Simulation summary

r²SCAN gives ZnRu2Nb in P4/mmm, #123 an ε_2 at 3 eV excluding the intraband (Drude) term of 36 and an ε_2 at 5 eV excluding the intraband (Drude) term of 9.4.
r2SCAN+rVV10 gives TlNaB2Cl8 in R-3, #148 an E above hull of 0.0 meV/atom, a cohesive energy (E_coh) of 3.58 eV per atom, a density of 3.21 g/cm³ and a SOC-corrected formation energy of -1.348 eV per atom.